Compound; Space group; System; Functional; Result; experiment
Ag2Cd2Te3; R-3m; -; r2SCAN meta-GGA; "density 6.28 g/cm^3; formation energy with respect to competing phases 113 meV per atom; E_coh per atom 2.35 eV per atom; DOS at the Fermi level 0.09 per eV per atom"; -
LaMgGaTe4; I-4; -; r²SCAN+rVV10; "density 5.53 g/cm^3; formation energy with respect to competing phases 81 meV per atom; E_coh per atom 3.76 eV per atom"; -
aluminum orthophosphate; Pnma; -; r2SCAN meta-GGA; "density 1.92 g/cm^3; formation energy with respect to competing phases 19 meV per atom; E_coh per atom 5.90 eV per atom"; AlPO4 (phase not stated): density 2.56 g/cm³ (specific gravity)
luzonite (Cu3AsS4); -; -; r²SCAN+rVV10; "density 4.57 g/cm^3; formation energy with respect to competing phases 24 meV per atom; E_coh per atom 3.76 eV per atom"; density 4.4 g/cm³ (luzonite)
In2AsN; P3; -; r²SCAN+rVV10; "density 6.21 g/cm^3; formation energy with respect to competing phases 72 meV per atom; E_coh per atom 3.47 eV per atom; DOS at the Fermi level 0.03 per eV per atom"; -
Zr5B4; P-6m2; -; r2SCAN meta-GGA; "density 6.29 g/cm^3; formation energy with respect to competing phases 15 meV per atom; E_coh per atom 6.61 eV per atom; DOS at the Fermi level 0.41 per eV per atom"; -
LiCrHB2O6; C2/c; -; r²SCAN+U; "density 3.65 g/cm^3; formation energy with respect to competing phases 126 meV per atom"; -
Nb2CuAl3; P6_3/mmc; -; r2SCAN meta-GGA; "density 6.06 g/cm^3; formation energy with respect to competing phases -71 meV per atom; E_coh per atom 5.07 eV per atom; DOS at the Fermi level 0.22 per eV per atom"; -
TaMn; Pm-3m; -; r2SCAN meta-GGA; "density 13.87 g/cm^3; formation energy with respect to competing phases -50 meV per atom; E_coh per atom 5.72 eV per atom; DOS at the Fermi level 0.22 per eV per atom"; -
MgTaO3; P-1; ISPIN = 1; r2SCAN meta-GGA; "density 7.60 g/cm^3; E_coh per atom 6.53 eV per atom"; -
LiBe4H5(BH4)4; P-4; -; r2SCAN meta-GGA; "density 0.56 g/cm^3; formation energy with respect to competing phases 12 meV per atom; E_coh per atom 3.18 eV per atom"; -
AlSnN; Pmn2_1; -; r²SCAN+rVV10; "density 5.59 g/cm^3; formation energy with respect to competing phases 253 meV per atom; E_coh per atom 4.87 eV per atom; DOS at the Fermi level 0.13 per eV per atom"; -
SrFeAsO; P2_1/m; -; r2SCAN meta-GGA; "density 5.50 g/cm^3; formation energy with respect to competing phases -11 meV per atom; E_coh per atom 4.60 eV per atom; DOS at the Fermi level 0.12 per eV per atom"; -
Bi3RhZrIr3O14; C2; -; r2SCAN meta-GGA; "density 10.02 g/cm^3; formation energy with respect to competing phases 33 meV per atom; E_coh per atom 5.01 eV per atom; DOS at the Fermi level 0.36 per eV per atom"; -
Cd3ZnO4; R-3m; -; r2SCAN meta-GGA; "density 7.96 g/cm^3; formation energy with respect to competing phases 58 meV per atom; E_coh per atom 3.30 eV per atom"; -
BaCaSn4; R-3m; -; r2SCAN meta-GGA; "density 5.29 g/cm^3; E_coh per atom 3.46 eV per atom; DOS at the Fermi level 0.081 per eV per atom"; -
NiPd11Tl4H3; Pmmm; ISPIN = 1; r2SCAN meta-GGA; "density 12.72 g/cm^3; E_coh per atom 3.65 eV per atom; DOS at the Fermi level 0.362 per eV per atom"; -
Mn3FeAl11; P1; -; r2SCAN meta-GGA; "density 4.08 g/cm^3; formation energy with respect to competing phases 8 meV per atom; E_coh per atom 3.82 eV per atom; DOS at the Fermi level 0.22 per eV per atom"; -
TiIn2Sn; P2/m; -; r2SCAN meta-GGA; "density 7.30 g/cm^3; formation energy with respect to competing phases 14 meV per atom; E_coh per atom 3.39 eV per atom; DOS at the Fermi level 0.41 per eV per atom"; -
Hg2PoS; F-43m; -; r²SCAN+rVV10; "density 8.46 g/cm^3; formation energy with respect to competing phases 103 meV per atom; E_coh per atom 1.79 eV per atom; DOS at the Fermi level 0.16 per eV per atom"; -
Ti3CrC4; Cmmm; -; r2SCAN meta-GGA; "density 5.18 g/cm^3; formation energy with respect to competing phases 42 meV per atom; E_coh per atom 6.69 eV per atom; DOS at the Fermi level 0.24 per eV per atom"; -
LaNi2Pt3; P6/mmm; -; r2SCAN meta-GGA; "density 13.84 g/cm^3; formation energy with respect to competing phases -15 meV per atom; E_coh per atom 5.76 eV per atom; DOS at the Fermi level 0.76 per eV per atom"; -
MgV4Pd2; I4/mmm; -; r²SCAN+rVV10; "density 7.32 g/cm^3; formation energy with respect to competing phases 12 meV per atom; E_coh per atom 4.64 eV per atom; DOS at the Fermi level 0.60 per eV per atom"; -
CaMnSiO5; C2/c; -; r2SCAN meta-GGA; "density 3.90 g/cm^3; E_coh per atom 5.83 eV per atom"; -